First-principles data

Zr3WRe5 in R-3m, rhombohedral, (10-10) face
functional: DFT (r2SCAN)
surface energy per unit area: 3.06 J/m2

Hf4CN in R-3m, rhombohedral, (01-12) face
functional: DFT (r2SCAN)
surface energy per unit area: 2.22 J/m2